At the r²SCAN level, AgAuAl2O4 in P-6m2 (remark: without LO-TO splitting) shows a top optical phonon of 801 cm⁻¹.
At the r²SCAN level, CaO2 (calcium peroxide) in Pna21 (evaluated at temperature T = 300 K) shows a cubic forces at classical thermal displacements percent of harmonic of 24, a four phonon percent of heat carrying phonons scattering of 8 and a tunnelling percent of conductivity of 5.